Calculated properties

crystal	space group	case	method	result
Ni3Ag3Al2 intermetallic	R3m, No. 160	at 20 GPa	PET-OMat-S (machine-learned potential)	average volume per atom 12.6 Å^3/atom
SnSi3O8	Pmmm	+2% biaxial strain in the (001) plane	DFT-PBEsol	a-axis length 2.872 Å; unit-cell edge length b 6.282 Å; cell parameter along the c axis 6.184 Å; crystallographic density D_x 4.925 g cm⁻³; average nearest-neighbor distance ⟨d_NN⟩ 1.834 Å; smallest first-neighbour distance of silicon 1.753 Å